Calculations on InAl7N8 (P3m1) (+2% biaxial strain in the (10-10) plane) with DFT (PBEsol) yield an average electron effective mass of 0.43 m₀.
Calculations on the aluminum zirconium niobium oxide AlZr₂NbO₈ (I4̄, no. 82) (uniaxial strain ε = -2% along [001]) with DFT (r2SCAN) yield an average electron effective mass of 1.39 m₀.
Calculations on BaSrTi2O6 (P4/mmm) (-1.5% uniaxial strain along [001]) with DFT (PBEsol) yield an average electron effective mass of 0.55 m₀.
Calculations on a 2D slab of ScSbTe₃ with DFT (PBE) yield an average electron effective mass of 0.47 m₀.
With DFT (PBE), we obtain for ordered Cs₀.₅Rb₀.₅PbCl₃ (P4/mmm, no. 123) an average electron effective mass of 0.25 m₀.
With DFT (PBEsol), we obtain for titanium orthosilicate (P2, no. 3) an average electron effective mass of 1.72 m₀.
Calculations on cubic strontium dichloride ((001) in-plane biaxial strain of -2%) with DFT (PBE) yield an average electron effective mass of 0.40 m₀.
With DFT (PBEsol), we obtain for the potassium mercury arsenide K₄HgAs₂ (R3̄m, no. 166) an average electron effective mass of 0.25 m₀.